DFT results

Q: What does SG4 give for tetragonal Ir2Rh (space group #123)?
A: The density of states within about 0.2 eV of the Fermi level is 1.064 states/eV per atom.

Q: What does HSE06 give for barium-site cesium in monoclinic BTO (space group #11) (1/6 substitution)?
A: The calculated widest gap near the Fermi level is 2.957 eV, the calculated gap between filled and empty levels is 2.440 eV, the net spin moment of the cell is 1 μB and the largest spin moment on one atom is 0.638 μB.
Experiment gives undoped BaTiO3 (tetragonal, P4mm) a band gap of 3.3 eV.

Task: estimate the r2SCAN+rVV10 result for titanium-site ruthenium (6-fold site) in hexagonal titanium monoxide (space group #189) (1/18 substitution) (remark: doubtful: it includes the strain energy of another functional's geometry).
Answer: substitution energy 5.25 eV

Task: estimate the PBEsol result for the (100) surface plane of tetragonal HfS8Sn2Zr (space group #119) (12.5 Å thick layer).
Answer: calculated smallest direct gap 0.428 eV

Q: What does HSE06 give for the (010) surface plane of β-HNSr (7.8 Å thick layer)?
A: The calculated band gap is 2.19 eV.

Q: What does MACE-MPA-0 (machine-learned potential) give for hafnium-site lead in tetragonal CCrHfN (space group #123) (1/8 substitution)?
A: The substitution energy is 7.34 eV.

Task: estimate the r2SCAN result for the (001) surface of Ca4PdIn (space group C2/c) (8.4 Å film).
Answer: density of states within about 0.2 eV of the Fermi level 0.610 states/eV per atom

Task: estimate the r2SCAN+D3(BJ)-ATM result for the (0001) surface of Mg3YSc3 (space group P63/m) (13.1 Å film).
Answer: work function 3.75 eV

Task: estimate the r2SCAN+rVV10 result for phosphorus-site silicon in tetragonal silver zinc phosphate (space group #82) (1/5 substitution).
Answer: net spin moment of the cell 1 μB and largest spin moment on one atom 0.130 μB

Q: What does PBEsol give for the (001) surface plane of tetragonal La3RhSe2 (space group #139) (8.9 Å thick layer)?
A: The surface energy is 0.45 J/m2.

Q: What does HSE06 give for the (10-10) surface plane of hexagonal AgAu5 (space group #189) (17.2 Å thick layer) (remark: doubtful: it includes the strain energy of another functional's geometry)?
A: The surface energy is 1.00 J/m2.

Task: estimate the r2SCAN result for neutral antisite zirconium on the iron sublattice in orthorhombic Fe2O5Zr (space group #63) (48 atoms/cell).
Answer: mean outward shift of the defect site's first shell of neighbours 0.038 Å and largest shift of a host atom 0.097 Å

Q: What does PBEsol give for the (100) surface of WTi3C4 (space group I4/mmm) (10.7 Å film)?
A: The density of states within about 0.2 eV of the Fermi level is 0.296 states/eV per atom.

Task: estimate the optB88-vdW result for tin-site bismuth in hexagonal LaMgSn (space group #194) (1/12 substitution).
Answer: density of states within about 0.4 eV of the Fermi level 0.357 states/eV per atom

Task: estimate the MACE-MPA-0 (machine-learned potential) result for a neutral N interstitial in Cr8Co (space group I4/mmm) (27-atom cell, Co-rich).
Answer: defect formation energy -0.36 eV

Q: What does PBEsol+DMFT give for scandium-site erbium (13-fold site) in orthorhombic Fe4Ge2Sc3Si2 (space group #71) (16.7% Er substitution) (remark: not the ground state)?
A: The largest lasting moment of a d shell in the paramagnet is 0.976 μB and the largest instantaneous moment of a d shell is 1.961 μB.

Q: What does r2SCAN+rVV10 give for the (010) surface of Fe3CoNi6 (space group P21/m) (6.0 Å film)?
A: The net moment is 1.54 μB/atom.

Q: What does PBEsol give for a neutral Hg vacancy (next to 4 S) in Hg2Zn5S6Se (space group P1) (28-atom cell, from the pure elements)?
A: The defect formation energy is 2.50 eV.

Task: estimate the HSE06 result for neutral antisite lead on the tellurium sublattice in monoclinic Pb4SSe2Te (space group #10) (32 atoms/cell) (remark: doubtful: the moment doesn't fit the electron count, so bands are partly filled on this k-mesh).
Answer: calculated gap between filled and empty levels 0.000 eV, net spin moment of the cell 1.5 μB and largest spin moment on one atom 0.388 μB

Task: estimate the HSE06 result for a (0001) slab of Pd3Rh2 (around 11 Å thick, {111} surface in the parent cubic setting, substitutional Co on the outermost Rh sites).
Answer: work function 4.37 eV

Task: estimate the PBEsol result for the (11-20) surface plane of trigonal Ce2O2S (space group #164) (7.8 Å thick layer).
Answer: mean distance to the nearest neighbour 2.348 Å, distance between the film's outermost nuclei 5.918 Å and shortest distance between two atoms 2.195 Å

Q: What does PBEsol+DMFT give for YMn3Al4O12 (space group Im-3) (remark: not the ground state)?
A: The largest lasting moment of a d shell in the paramagnet is 3.963 μB and the largest instantaneous moment of a d shell is 4.038 μB.

Q: What does r2SCAN+D3(BJ) give for a neutral missing tin atom (next to 3 S and 3 Se) in trigonal SSe3SnTi (space group #156) (36-atom cell, chemical potentials of the pure elements)?
A: The defect formation energy is 2.27 eV.

Q: What does PBEsol give for a neutral missing fluorine atom (site 1 of 2) in rhombohedral BiCsF6Rb2 (space group #146) (40 atoms/cell)?
A: The net spin moment of the cell is 1 μB and the largest spin moment on one atom is 0.168 μB.